Relaxed structures from a DFT study of Au on Zn's site in ZnS (F-43m)

They can include metastable forms and reference structures, such as a clean host or a free molecule. Learned potentials proposed many of the starting structures, and made any amorphous part.

A periodic cell (AuS128Zn127, net moment 1 μB), relaxed in DD-r2SCAN (18.4% exact exchange):
256
Lattice="-10.7866 10.7866 10.7866 10.7866 -10.7866 10.7866 10.7866 10.7866 -10.7866" pbc="T T T"
Zn 10.778 8.086 -8.088
S 9.44 6.733 -6.732
S 6.736 9.407 -6.71
S 12.125 9.438 -6.74
S 9.425 12.129 -6.732
S 6.726 14.835 -6.718
Zn 5.386 5.39 -5.385
Zn 10.792 5.389 -5.385
Zn 8.091 8.071 -5.373
Zn 13.479 8.091 -5.394
Zn 5.391 10.779 -5.387
Zn 10.778 10.785 -5.389
Zn 8.085 13.484 -5.384
Zn 5.382 16.183 -5.375
S 9.441 4.042 -4.037
S 14.86 4.04 -4.029
S 6.737 6.727 -4.03
S 12.145 6.735 -4.038
S 4.04 9.433 -4.037
S 9.44 9.429 -4.036
S 6.74 12.13 -4.038
S 4.039 14.83 -4.034
Zn 5.379 2.697 -2.69
Zn 10.795 2.698 -2.689
Zn 8.089 5.383 -2.686
Zn 13.498 5.388 -2.691
Zn 5.386 8.082 -2.692
Zn 10.792 8.082 -2.692
Zn 2.696 10.791 -2.697
Zn 8.088 10.779 -2.694
Zn 5.394 13.482 -2.694
Zn 2.692 16.178 -2.691
S 14.861 1.345 -1.337
S 4.024 1.351 -1.344
S 9.442 1.354 -1.341
S 6.732 4.04 -1.343
S 12.15 4.041 -1.344
S 4.03 6.736 -1.347
S 9.441 6.734 -1.345
S 1.347 9.448 -1.348
S 6.738 9.431 -1.346
S 4.044 12.136 -1.346
S 9.437 12.128 -1.346
S 4.038 17.53 -1.345
Zn 5.378 0.005 0.002
Zn 10.796 0.005 0.003
Zn 16.21 0.002 0.035
Zn 2.666 2.699 -0.002
Zn 8.086 2.695 0.002
Zn 13.506 2.694 0.003
Zn 0.003 5.442 0.005
Zn 5.379 5.388 0
Zn 10.795 5.386 -0.001
Zn 2.701 8.105 -0.002
Zn 8.087 8.081 -0.001
Zn 5.396 10.788 -0.002
Zn 10.789 10.778 -0.002
Zn 2.695 13.484 0
Zn -0.005 16.177 0.003
Zn 2.687 18.875 0.001
S 4.024 -1.34 1.349
S 9.439 -1.341 1.345
S 12.149 1.349 1.348
S 1.294 1.36 1.337
S 6.731 1.351 1.346
S 4.024 4.041 1.346
S 9.442 4.038 1.343
S 6.733 6.733 1.343
S 12.149 6.731 1.344
S 4.046 9.446 1.349
S 9.439 9.429 1.345
S 1.345 12.139 1.35
S 6.743 12.134 1.347
S 4.043 14.833 1.348
S 17.535 1.306 1.392
S 14.86 4.035 1.352
S 1.36 6.77 1.359
S -1.349 9.447 1.354
S -1.35 14.83 1.356
S 1.343 17.525 1.352
S -1.333 4.223 1.477
Zn 5.381 -2.689 2.693
Zn 10.789 -2.69 2.691
Zn 16.177 -2.702 2.705
Zn 2.662 0.011 2.686
Zn 8.088 0.007 2.69
Zn 13.495 -0.003 2.7
Zn 18.847 -0.022 2.719
Zn -0.031 2.708 2.72
Zn 5.378 2.695 2.692
Zn 10.795 2.694 2.692
Zn 16.21 2.662 2.695
Zn 2.689 5.397 2.699
Zn 8.084 5.378 2.683
Zn 13.502 5.383 2.692
Zn -0.001 8.106 2.708
Zn 5.386 8.084 2.689
Zn 10.792 8.078 2.686
Zn -2.697 10.794 2.705
Zn 2.693 10.791 2.695
Zn 8.089 10.778 2.69
Zn 0.002 13.486 2.706
Zn 5.394 13.484 2.691
Zn -2.699 16.178 2.705
Zn 2.695 16.179 2.698
Zn -2.753 5.483 2.799
S 4.043 -4.044 4.045
S 9.436 -4.037 4.035
S 6.733 -1.338 4.035
S 12.135 -1.348 4.045
S 4.024 1.348 4.037
S 9.439 1.352 4.038
S 6.732 4.039 4.037
S 12.145 4.041 4.039
S 4.04 6.741 4.046
S 9.442 6.718 4.022
S 6.738 9.429 4.034
S 12.137 9.43 4.034
S 4.043 12.139 4.039
S 9.437 12.129 4.036
S 14.826 -4.052 4.05
S 14.831 1.344 4.058
S 1.339 4.054 4.053
S -1.344 6.793 4.097
S -4.049 9.45 4.055
S 1.351 9.45 4.054
S -1.347 12.139 4.055
S -4.049 14.83 4.053
S 1.357 14.829 4.055
Zn 5.396 -5.391 5.39
Zn 8.091 -2.68 5.377
Zn 13.482 -2.697 5.394
Zn 5.381 0.004 5.386
Zn 10.789 0.006 5.387
Zn 2.687 2.696 5.396
Zn 8.086 2.696 5.386
Zn 13.486 2.694 5.396
Zn -0.005 5.402 5.41
Zn 5.385 5.385 5.389
Zn 10.79 5.384 5.385
Zn -2.705 8.126 5.431
Zn 2.694 8.091 5.396
Zn 8.081 8.052 5.358
Zn 13.48 8.088 5.393
Zn -5.4 10.794 5.4
Zn 0.006 10.798 5.406
Zn 5.381 10.777 5.375
Zn 10.785 10.776 5.377
Zn -2.699 13.485 5.403
Zn 2.711 13.486 5.406
S 14.817 -6.742 6.748
S 6.743 -4.026 6.724
S 12.128 -4.043 6.74
S 4.043 -1.348 6.741
S 9.436 -1.338 6.734
S 1.343 1.345 6.745
S 6.734 1.35 6.734
S 12.132 1.35 6.743
S -1.352 4.047 6.749
S 4.038 4.042 6.741
S 9.436 4.042 6.735
S 6.736 6.731 6.734
S 12.136 6.732 6.736
S 4.046 9.436 6.741
S 9.443 9.387 6.691
S 6.737 12.123 6.715
S 1.349 6.747 6.751
S -4.051 6.75 6.753
S -1.344 9.462 6.765
S -4.053 12.14 6.751
S 1.362 12.139 6.752
Zn 8.034 10.684 8
Zn 8.117 -5.355 8.052
Zn 13.461 -5.399 8.096
Zn 5.396 -2.693 8.088
Zn 10.789 -2.679 8.081
Zn 2.695 -0.001 8.091
Zn 8.086 0.006 8.084
Zn -0.005 2.694 8.093
Zn 5.391 2.697 8.088
Zn 10.783 2.698 8.088
Zn -2.699 5.399 8.095
Zn 2.692 5.389 8.093
Zn 8.088 5.389 8.084
Zn -5.401 8.095 8.098
Zn 0.004 8.099 8.1
Zn 5.382 8.073 8.087
Zn 10.782 8.074 8.082
Zn -2.703 10.801 8.106
Zn 2.715 10.792 8.101
Zn 5.43 13.464 8.103
S 9.453 12.007 9.261
S 6.798 -6.708 9.406
S 12.094 -6.744 9.441
S 4.073 -4.061 9.444
S 9.439 -4.02 9.432
S 1.357 -1.358 9.441
S 6.741 -1.341 9.436
S 4.043 1.35 9.437
S 9.434 1.351 9.436
S -4.046 4.047 9.441
S 1.343 4.043 9.44
S 6.741 4.043 9.437
S 12.129 4.044 9.441
S -1.35 6.749 9.441
S 4.039 6.732 9.44
S 9.435 6.734 9.436
S -4.054 9.446 9.445
S 1.358 9.444 9.442
S 6.726 9.415 9.436
S 12.126 9.43 9.43
Au 8.414 -8.029 10.726
Zn 5.43 -5.406 10.806
Zn 2.711 -2.708 10.784
Zn 8.09 -2.682 10.789
Zn 5.394 0.006 10.786
Zn 10.783 0.006 10.787
Zn -2.696 2.696 10.785
Zn 2.695 2.697 10.786
Zn 8.09 2.699 10.788
Zn -5.396 5.396 10.787
Zn -0.004 5.396 10.786
Zn 5.394 5.391 10.788
Zn -2.7 8.098 10.788
Zn 2.699 8.088 10.79
Zn 8.085 8.081 10.786
Zn 10.755 10.764 10.776
S 6.737 -4.018 12.147
S 4.043 -1.342 12.131
S 1.345 1.347 12.131
S 6.743 1.35 12.136
S -1.353 4.047 12.133
S 4.044 4.043 12.134
S -4.052 6.75 12.134
S 1.345 6.741 12.133
S 6.74 6.735 12.14
S 4.044 9.426 12.14
S 9.425 9.429 12.141
Zn 5.381 -2.678 13.494
Zn 2.693 0.002 13.479
Zn -0.004 2.697 13.477
Zn 5.396 2.699 13.482
Zn -2.701 5.4 13.477
Zn 2.696 5.394 13.479
S 4.046 -4.044 14.835
S 4.046 1.348 14.824
S -4.046 4.048 14.825
S 1.347 4.045 14.823
Zn -2.696 2.694 16.166
Zn 2.701 2.7 16.165
Zn 0.003 5.402 16.163
S 4.04 -1.349 17.529
S 1.36 1.339 17.5
S -1.347 4.052 17.504
Zn 0.003 2.692 18.828
Zn 2.689 -0.002 18.873

A periodic cell (AuS128Zn127, charge -1), relaxed in DD-r2SCAN (18.4% exact exchange):
256
Lattice="-10.7866 10.7866 10.7866 10.7866 -10.7866 10.7866 10.7866 10.7866 -10.7866" pbc="T T T"
S 9.441 9.441 -9.435
Zn 10.781 8.097 -8.095
S 9.439 6.74 -6.74
S 6.738 9.414 -6.717
Zn 5.393 5.393 -5.392
Zn 10.786 5.394 -5.394
Zn 8.09 8.08 -5.383
S 4.046 4.047 -4.046
S 9.439 4.043 -4.043
S 6.742 6.732 -4.035
S 12.13 6.744 -4.047
S 4.042 9.436 -4.04
S 9.439 9.437 -4.043
S 6.741 12.135 -4.049
S 4.044 14.833 -4.043
Zn 5.386 2.696 -2.695
Zn 10.793 2.698 -2.695
Zn 16.177 2.716 -2.699
Zn 8.091 5.387 -2.69
Zn 13.488 5.397 -2.7
Zn 5.393 8.089 -2.696
Zn 10.786 8.091 -2.697
Zn 2.695 10.786 -2.696
Zn 8.089 10.789 -2.703
Zn 5.395 13.482 -2.703
Zn 2.698 16.18 -2.697
S 4.04 1.349 -1.348
S 9.44 1.351 -1.345
S 6.739 4.042 -1.345
S 12.139 4.045 -1.348
S 4.046 6.743 -1.35
S 9.439 6.74 -1.346
S 1.349 9.44 -1.35
S 6.743 9.44 -1.35
S 4.046 12.137 -1.35
S 1.347 14.833 -1.346
Zn 5.386 0.002 -0.001
Zn 10.793 0.002 0.001
Zn 16.177 -0.002 0.019
Zn 2.678 2.697 0
Zn 8.09 2.697 0
Zn 13.502 2.697 0
Au 18.874 2.696 0
Zn 0.002 5.396 0.02
Zn 5.386 5.391 0.001
Zn 10.793 5.391 -0.001
Zn 2.706 8.1 0
Zn 8.09 8.09 0
Zn -0.002 10.78 0.001
Zn 5.399 10.793 -0.001
Zn 2.696 13.483 0
S 9.439 -1.347 1.346
S 12.139 1.349 1.348
S 6.739 1.351 1.346
S 4.04 4.045 1.348
S 9.44 4.042 1.346
S 6.74 6.74 1.346
S -1.349 9.434 1.348
S 4.054 9.448 1.347
S 1.347 12.134 1.346
S 4.046 -1.349 1.35
S 1.345 1.346 1.351
S 17.446 1.266 1.431
S 14.834 4.048 1.351
S -1.267 4.126 1.43
S 12.133 6.743 1.35
S 1.373 6.766 1.351
S 9.436 9.44 1.35
S 6.744 12.138 1.351
S 4.046 14.83 1.35
S 1.349 17.527 1.35
Zn 5.393 -2.695 2.697
Zn 10.786 -2.698 2.697
Zn 16.176 -2.691 2.7
Zn 2.689 0.005 2.692
Zn 8.091 0.006 2.691
Zn 13.488 -0.003 2.7
Zn 18.857 -0.003 2.699
Zn 0.002 2.716 2.699
Zn 5.386 2.698 2.695
Zn 10.793 2.696 2.695
Zn 16.177 2.678 2.699
Zn -2.678 5.396 2.699
Zn 2.691 5.397 2.7
Zn 8.088 5.387 2.691
Zn 13.49 5.388 2.692
Zn 0.003 8.085 2.7
Zn 5.393 8.091 2.697
Zn 10.786 8.089 2.697
Zn -2.696 10.78 2.695
Zn 2.698 10.787 2.697
Zn 8.091 10.789 2.704
Zn -0.006 13.482 2.691
Zn 5.395 13.484 2.704
Zn 2.695 16.18 2.697
S 4.042 -4.042 4.041
S 9.439 -4.044 4.044
S 14.829 -4.049 4.048
S 12.13 -1.351 4.048
S 1.348 -1.348 4.045
S 6.742 -1.339 4.036
S -1.346 1.346 4.043
S 4.046 1.347 4.046
S 9.439 1.35 4.044
S 6.74 4.043 4.044
S 12.133 4.047 4.046
S 4.049 6.744 4.048
S 9.437 6.732 4.036
S -4.047 9.44 4.046
S 1.35 9.443 4.048
S 6.74 9.437 4.044
S -1.351 12.134 4.044
S 4.044 12.133 4.044
S -4.043 14.833 4.044
S 1.338 14.831 4.036
S 14.807 1.345 4.07
S 1.373 4.048 4.07
S -1.346 6.766 4.07
Zn 5.39 -5.39 5.399
Zn 10.781 -5.398 5.401
Zn 2.694 -2.695 5.392
Zn 8.09 -2.687 5.384
Zn 13.481 -2.699 5.396
Zn -0.006 0.005 5.386
Zn 5.393 0 5.392
Zn 10.786 0 5.395
Zn 16.176 -0.003 5.388
Zn -2.697 2.697 5.375
Zn 2.706 2.697 5.403
Zn 8.09 2.697 5.394
Zn 13.473 2.697 5.404
Zn 0.003 5.397 5.388
Zn 5.393 5.394 5.395
Zn 10.786 5.393 5.392
Zn -2.697 8.1 5.403
Zn 2.698 8.092 5.396
Zn 8.09 8.08 5.384
Zn -5.394 10.786 5.392
Zn 0 10.787 5.395
Zn 5.398 10.792 5.401
Zn -2.697 13.483 5.394
Zn 2.686 13.483 5.384
S 9.441 -6.739 6.744
S 6.738 -4.02 6.717
S 12.134 -4.045 6.742
S 4.042 -1.344 6.739
S 9.439 -1.347 6.741
S 1.349 1.347 6.743
S 6.743 1.347 6.743
S -1.349 4.045 6.737
S 9.436 4.047 6.743
S -4.047 6.743 6.743
S 1.35 6.744 6.746
S 6.74 6.74 6.741
S 12.137 6.737 6.739
S -6.738 9.436 6.739
S 4.045 9.439 6.742
S 9.441 9.414 6.717
S -4.047 12.137 6.743
S 1.347 12.133 6.741
S 6.739 12.132 6.744
S 4.02 14.835 6.717
S 12.125 1.349 6.751
S 4.054 4.044 6.751
S -1.35 9.448 6.751
Zn 8.07 -5.391 8.088
Zn 13.476 -5.398 8.095
Zn 5.39 -2.702 8.087
Zn 10.781 -2.704 8.095
Zn 2.695 0 8.09
Zn 8.089 -0.007 8.092
Zn -0.002 2.698 8.083
Zn 5.399 2.695 8.096
Zn 10.78 2.698 8.096
Zn -2.696 5.391 8.083
Zn 2.698 5.394 8.09
Zn 8.091 5.4 8.092
Zn -5.394 8.089 8.09
Zn 0 8.091 8.09
Zn 5.398 8.097 8.095
Zn 10.789 8.095 8.087
Zn -2.699 10.793 8.096
Zn 2.704 10.792 8.095
Zn 8.109 10.784 8.088
S 6.659 -6.66 9.357
S 12.132 -6.739 9.436
S 4.02 -4.02 9.436
S 9.441 -4.047 9.436
S 6.741 -1.353 9.439
S 1.338 -1.339 9.44
S 4.046 1.347 9.441
S 9.435 1.346 9.441
S -1.351 1.351 9.436
S -4.043 4.042 9.436
S 1.347 4.043 9.437
S 6.744 4.047 9.441
S -6.733 6.732 9.44
S -1.351 6.74 9.437
S 4.044 6.74 9.437
S 9.438 6.746 9.439
S -9.414 9.414 9.436
S -4.047 9.44 9.441
S 1.347 9.437 9.437
S 6.739 9.441 9.436
S 4.047 12.132 9.436
Zn 5.39 -5.391 10.768
Zn 2.686 -2.687 10.787
Zn 8.09 -2.715 10.787
Zn -0.006 0.006 10.789
Zn 5.395 -0.007 10.786
Zn -2.697 2.697 10.787
Zn 2.696 2.697 10.787
Zn 8.09 2.697 10.787
Zn -5.388 5.387 10.789
Zn -0.006 5.387 10.785
Zn 5.395 5.4 10.788
Zn 10.784 5.4 10.786
Zn -8.08 8.08 10.787
Zn -2.697 8.09 10.787
Zn 2.686 8.08 10.787
Zn 8.09 8.109 10.787
S 6.739 -4.047 12.138
S 4.044 -1.347 12.137
S 6.744 1.346 12.133
S 1.347 1.351 12.137
S -1.351 4.042 12.138
S 4.046 4.047 12.133
S 9.435 4.047 12.133
S -4.043 6.74 12.137
S 1.338 6.732 12.134
S 6.741 6.746 12.135
S 4.02 9.414 12.138
Zn 5.398 -2.704 13.478
Zn 2.698 0 13.483
Zn -0.002 2.696 13.491
Zn 5.399 2.699 13.478
Zn -2.698 5.391 13.491
Zn 2.695 5.393 13.484
Zn 8.089 5.4 13.482
S 6.739 -6.739 14.829
S 4.045 -4.045 14.832
S 1.35 -1.351 14.827
S -1.349 1.349 14.837
S 4.054 1.35 14.822
S -4.045 4.045 14.837
S 1.349 4.047 14.831
Zn 5.398 -5.398 16.173
Zn 2.698 -2.699 16.178
Zn 0.003 -0.003 16.185
Zn -2.697 2.697 16.199
Zn 2.706 2.697 16.17
S 1.373 1.346 17.504
Zn 2.691 -0.003 18.874
Zn 0.002 2.678 18.874
S -1.267 1.267 20.143
Zn 0.002 -0.002 21.554

A periodic cell (AuS128Zn127, charge +1, net moment 2 μB), relaxed in r2SCAN:
256
Lattice="-10.7804 10.7804 10.7804 10.7804 -10.7804 10.7804 10.7804 10.7804 -10.7804" pbc="T T T"
Zn 10.777 8.085 -8.085
Zn 8.085 10.774 -8.085
S 9.431 6.739 -6.734
S 6.738 9.43 -6.737
S 12.126 9.431 -6.737
S 9.431 12.121 -6.734
S 6.733 14.809 -6.727
Zn 5.388 5.393 -5.39
Zn 10.78 5.397 -5.386
Zn 8.083 8.086 -5.386
Zn 13.474 8.084 -5.39
Zn 10.78 10.773 -5.384
Zn 8.084 13.457 -5.379
Zn 5.386 16.167 -5.387
S 4.043 4.041 -4.043
S 9.432 4.046 -4.039
S 14.823 4.043 -4.041
S 6.733 6.737 -4.038
S 12.13 6.739 -4.038
S 9.431 9.429 -4.037
S 6.732 12.118 -4.036
S 4.043 14.822 -4.042
Zn 5.39 2.694 -2.695
Zn 10.774 2.703 -2.687
Zn 16.17 2.696 -2.694
Zn 8.083 5.394 -2.69
Zn 13.478 5.393 -2.691
Zn 5.387 8.089 -2.696
Zn 10.781 8.085 -2.69
Zn 8.083 10.773 -2.689
Zn 5.39 13.475 -2.695
Zn 2.698 16.178 -2.7
S 4.043 1.347 -1.349
S 14.823 1.349 -1.347
S 9.432 1.351 -1.344
S 6.732 4.044 -1.346
S 12.131 4.044 -1.346
S 4.032 6.737 -1.345
S 9.432 6.737 -1.344
S 6.731 9.428 -1.342
S 4.039 12.129 -1.348
S 9.427 12.108 -1.327
S 6.732 14.816 -1.337
Zn 5.388 0 0.003
Zn 10.78 0.004 0.007
Zn 2.692 2.685 0
Zn 8.083 2.699 0.004
Zn 13.478 2.699 0.004
Zn 18.862 2.685 -0.004
Zn 5.388 5.392 0.002
Zn 10.781 5.393 0.003
Zn 2.692 8.108 -0.016
Zn 8.084 8.084 0.003
Zn 5.388 10.783 -0.003
Zn 10.784 10.768 0.012
Zn 2.703 13.494 -0.011
Zn 8.083 13.469 0.007
S 4.042 -1.349 1.347
S 9.431 -1.344 1.349
S 14.822 -1.347 1.349
S 1.346 1.342 1.346
S 17.519 1.344 1.347
S 6.733 1.352 1.347
S 12.13 1.352 1.349
S 4.032 4.045 1.347
S 9.432 4.046 1.348
S 14.833 4.047 1.348
S 1.364 6.709 1.319
S 6.73 6.738 1.348
S 12.132 6.738 1.348
S 4.032 9.433 1.348
S 1.348 12.146 1.338
S 1.345 17.52 1.347
S -1.345 4.035 1.351
S 9.43 9.427 1.353
S 6.731 12.123 1.353
S 4.041 14.828 1.351
Zn 5.39 -2.695 2.695
Zn 10.777 -2.695 2.695
Zn 16.17 -2.695 2.695
Zn 2.693 -0.007 2.695
Zn 8.083 0.004 2.696
Zn 13.474 0 2.695
Zn 0 2.678 2.7
Zn 5.387 2.694 2.699
Zn 10.781 2.7 2.695
Zn 16.167 2.686 2.692
Zn 2.692 5.374 2.718
Zn 8.084 5.393 2.694
Zn 13.48 5.393 2.694
Au -0.17 8.085 2.695
Zn 5.388 8.085 2.695
Zn 10.783 8.085 2.695
Zn 2.692 10.797 2.673
Zn 8.084 10.778 2.697
Zn 0 13.493 2.691
Zn 5.387 13.476 2.692
Zn -2.695 16.177 2.696
Zn 2.693 16.177 2.696
S 4.042 -4.041 4.044
S 14.822 -4.044 4.042
S 6.738 -1.347 4.04
S 12.126 -1.347 4.041
S 4.041 1.343 4.04
S 14.824 1.345 4.042
S 9.431 1.353 4.039
S 6.731 4.048 4.038
S 12.132 4.048 4.038
S 4.032 6.738 4.043
S 9.43 6.743 4.037
S -4.014 9.426 4.036
S 6.73 9.432 4.042
S -1.345 12.136 4.04
S 4.032 12.126 4.044
S 9.432 12.125 4.043
S -4.042 14.826 4.044
S 1.346 14.828 4.045
S 6.733 14.819 4.043
S 1.348 4.025 4.053
S 1.364 9.462 4.072
S -1.369 6.614 4.167
Zn 8.085 -2.695 5.384
Zn 13.474 -2.695 5.384
Zn 5.39 -0.003 5.387
Zn 10.78 0.005 5.383
Zn 16.171 -0.003 5.388
Zn 2.703 2.676 5.402
Zn 8.083 2.701 5.383
Zn 13.478 2.7 5.383
Zn 5.388 5.387 5.394
Zn 10.784 5.402 5.378
Zn -2.705 8.084 5.423
Zn 2.692 8.063 5.407
Zn 8.084 8.087 5.388
Zn -5.379 10.776 5.387
Zn -0.023 10.801 5.411
Zn 5.388 10.779 5.389
Zn 10.781 10.778 5.388
Zn -2.699 13.485 5.395
Zn 2.692 13.485 5.391
Zn 8.083 13.471 5.387
Zn 0.029 5.304 5.477
S 6.739 -4.043 6.735
S 12.126 -4.045 6.733
S 14.822 -1.351 6.733
S 4.043 -1.348 6.736
S 9.431 -1.344 6.731
S 1.348 1.337 6.745
S 6.732 1.354 6.728
S 12.128 1.355 6.728
S 4.039 4.041 6.739
S 9.427 4.063 6.718
S 6.731 6.743 6.733
S 12.132 6.742 6.733
S -6.728 9.433 6.734
S -1.345 9.43 6.746
S 4.032 9.434 6.736
S 9.432 9.433 6.735
S -4.038 12.127 6.737
S 1.348 12.131 6.741
S 6.732 12.126 6.736
S -1.358 3.995 6.786
S -4.047 6.727 6.752
S 1.348 6.728 6.756
Zn 8.082 -5.395 8.076
Zn 13.473 -5.391 8.076
Zn 5.386 -2.699 8.077
Zn 10.781 -2.69 8.068
Zn 2.698 -0.008 8.09
Zn 8.084 0.011 8.067
Zn 13.483 0.011 8.067
Zn 0.007 2.661 8.12
Zn 5.39 2.695 8.085
Zn 10.787 2.729 8.051
Zn -2.697 5.38 8.104
Zn 2.703 5.379 8.104
Zn 8.083 5.397 8.08
Zn -5.394 8.089 8.095
Zn 0 8.081 8.103
Zn 5.387 8.081 8.087
Zn 10.781 8.086 8.081
Zn -8.083 10.777 8.082
Zn -2.699 10.785 8.096
Zn 2.692 10.781 8.095
Zn 8.083 10.776 8.081
S 6.742 -6.737 9.434
S 12.128 -6.741 9.43
S 4.052 -4.043 9.437
S 9.436 -4.04 9.425
S 1.351 -1.352 9.439
S 6.733 -1.337 9.419
S 12.129 -1.338 9.415
S 4.043 1.348 9.432
S 9.423 1.395 9.385
S 1.348 4.035 9.443
S 6.732 4.053 9.426
S 12.128 4.053 9.426
S -6.737 6.738 9.435
S -1.349 6.734 9.44
S 4.041 6.741 9.438
S 9.431 6.741 9.428
S -4.042 9.433 9.436
S 1.346 9.435 9.438
S 6.733 9.433 9.429
S 9.432 12.125 9.43
Zn 8.075 -2.694 10.748
Zn 10.809 0.086 10.694
Zn 5.402 -5.386 10.785
Zn 10.757 -5.411 10.76
Zn 2.7 -2.697 10.783
Zn 5.386 0.003 10.777
Zn 2.698 2.69 10.788
Zn 8.084 2.713 10.77
Zn -5.39 5.393 10.784
Zn -0.001 5.385 10.788
Zn 5.39 5.393 10.784
Zn 10.78 5.397 10.775
Zn -8.087 8.086 10.781
Zn -2.696 8.086 10.787
Zn 2.693 8.085 10.787
Zn 8.083 8.085 10.777
Zn 5.388 10.777 10.781
Zn 10.78 10.773 10.776
S 9.411 -1.224 12.004
S 6.766 -4.036 12.135
S 4.052 -1.349 12.13
S 1.351 1.342 12.133
S 6.733 1.362 12.117
S -1.349 4.037 12.132
S 4.043 4.045 12.129
S 9.431 4.049 12.125
S -4.043 6.737 12.131
S 1.345 6.737 12.13
S 6.738 6.74 12.128
S 9.431 9.431 12.125
Zn 8.075 -5.423 13.477
Zn 5.397 -2.695 13.476
Zn 2.7 -0.003 13.477
Zn 8.075 0.033 13.475
Zn 0.001 2.69 13.476
Zn 5.386 2.704 13.479
Zn -2.697 5.386 13.475
Zn 2.693 5.39 13.477
S 4.052 -4.041 14.822
S 1.352 -1.348 14.823
S 4.052 1.343 14.824
S 1.35 4.038 14.822
S -1.349 6.734 14.822
Zn 2.7 -2.694 16.168
Zn 2.698 2.691 16.168
Zn -5.392 5.39 16.168
Zn -0.001 5.386 16.164
S 1.35 1.346 17.517
S -1.348 4.04 17.515
Zn -0.006 2.687 18.858
S 1.35 -1.349 20.209
